First-principles data

Within r2SCAN+D4, the (110) surface of LiHTe (space group Pmc21) (7.4 Å film) is found to have an electron affinity χ of 2.23 eV. the Pb2Cd2SnSe5 (010) surface (space group No. 166) (8.4 Å thick film) was studied in GGA-PBEsol, where its electron affinity χ equals 3.86 eV. Within HSE, the (11-20) surface of Cd2Zn2S3Se (space group R3m) (10.0 Å film) is found to have an electron affinity χ of 3.79 eV. Within r²SCAN, the KHgTlTe (110) surface (space group No. 216) (8.5 Å thick film) (remark: doubtful: the cells may differ in a second way, such as a distortion that only some of them made, so their differences needn't come from the stated change) is found to have an electron affinity χ of 2.85 eV. Within SCAN+rVV10, the BaPo (110) surface (space group No. 225) (7.5 Å thick film) is found to have an electron affinity χ of 2.70 eV. the B3PAsSb (010) surface (space group No. 8) (8.5 Å thick film) was studied in GGA-PBEsol, where its electron affinity χ equals 4.85 eV. the SrAuAs (11-20) surface (space group No. 187) (4.4 Å thick film) was studied in MS-B86bl, where its electron affinity χ equals 2.68 eV. Within HSE, the Tl3In2I5 (110) surface (space group No. 12) (9.2 Å thick film) is found to have an electron affinity χ of 2.75 eV. Within r²SCAN, the Al2BAs3 (010) surface (space group No. 44) (11.4 Å thick film) is found to have an electron affinity χ of 3.97 eV. the HgS (100) surface (space group No. 59) (6.3 Å thick film) was studied in HSE, where its electron affinity χ equals 4.61 eV. Within HISS, a two-dimensional crystal of ordered GeS0.5Te0.5 (space group No. 26) (2-layer-thick film) (remark: doubtful) is found to have an electron affinity χ of 3.30 eV. the ordered InP0.8As0.2 (100) surface (space group No. 82) (18.7 Å thick film) was studied in HSE, where its electron affinity χ equals 3.40 eV. the AgAlSe2 (11-20) surface (space group No. 166) (7.4 Å thick film) was studied in GGA-PBEsol, where its electron affinity χ equals 4.13 eV. Within r2SCAN+D3(BJ)-ATM, the SrSiO3 (010) surface (space group No. 33) (5.6 Å thick film) is found to have an electron affinity χ of 1.07 eV. Within HISS, a Te atom occupying a Br lattice site (Te_Br) (next to 3 Pb) in a sheet of CaPb2Br6 (1-in-18 replacement) (remark: doubtful) is found to have an electron affinity χ of 5.90 eV. Within PBEsol+D3(BJ), the ordered GaP0.2As0.8 (100) surface (space group No. 44) (7.9 Å thick film) is found to have an electron affinity χ of 3.92 eV. Within GGA-PBEsol, the Y2CN2O2 (11-20) surface (space group No. 164) (7.4 Å thick film) is found to have an electron affinity χ of 1.55 eV. the BaNbRhO6 (11-20) surface (space group No. 149) (5.3 Å thick film) was studied in LDA, where its electron affinity χ equals 5.37 eV. the AgGaSTe (010) surface (space group No. 9) (8.4 Å thick film) was studied in LDA, where its electron affinity χ equals 4.25 eV. the CaTiF6 (100) surface (space group No. 12) (12.3 Å thick film) was studied in r2SCAN+rVV10, where its electron affinity χ equals 4.52 eV. the CsNaPo (100) surface (space group No. 129) (8.0 Å thick film) was studied in GGA-PBEsol, where its electron affinity χ equals 2.53 eV. The (010) surface of Ga6P5Sb (space group Cm) (11.7 Å film) was studied in r²SCAN, where its electron affinity χ equals 4.26 eV. The (11-20) surface of AcScTeO6 (space group P312) (8.0 Å film) was studied in HSE, where its electron affinity χ equals 3.64 eV. Within GGA-PBEsol, the (11-20) surface of MgZn3Te4 (space group P3m1) (8.7 Å film) is found to have an electron affinity χ of 3.30 eV. The (100) surface of YInSe3 (space group P21/m) (20.9 Å film) was studied in HSE12, where its electron affinity χ equals 3.57 eV. the Fr2Se3 (110) surface (space group No. 36) (13.0 Å thick film) was studied in HSE, where its electron affinity χ equals 2.19 eV. Within r2SCAN+rVV10, the Ba2MgAl2As4 (010) surface (space group No. 12) (8.1 Å thick film) is found to have an electron affinity χ of 3.06 eV. the KLiO (001) surface (space group No. 64) (6.4 Å thick film) was studied in HSEsol, where its electron affinity χ equals 1.45 eV. The (100) surface of Si2CGe (space group C2) (17.2 Å film) was studied in LDA, where its electron affinity χ equals 4.87 eV. A sheet of HfSn3S4Se4 (space group Cm) (1 layer) was studied in r2SCAN+rVV10+SOC, where its electron affinity χ equals 5.77 eV. A (100) film of Na2Tl3Br5 (about 13 Å thick (on the ordered crystal's own axes), with Ag for the outermost Tl) was studied in GGA-PBEsol, where its electron affinity χ equals 3.94 eV. the ordered In0.25Al0.75P0.5Sb0.5 (11-20) surface (space group No. 160) (6.3 Å thick film) was studied in vdW-DF2, where its electron affinity χ equals 4.92 eV.